Computed values

Within PBEsol on r2SCAN+rVV10 geometries, an m-Hf₀.₅Zr₀.₅O₂ (110) slab in vacuum (P21/c, 8 cation layers) (alternating Hf and Zr planes, 2 H₂O adsorbed per 38 Å² cell on each surface) (remark: not checked against measurements; sensitive to the arrangement of H) is found to have a magnitude of the vacuum potential step across the slab of 0.02 eV.